First-principles data

- TiHfCN [R3m, no. 160], (11-20) surface plane, 9.4-Å-thick slab: DFT (PBEsol) ⟨d<sub>NN</sub>⟩ 2.087 Å, film thickness (nucleus to nucleus) 7.827 Å, shortest nearest-neighbor distance 1.990 Å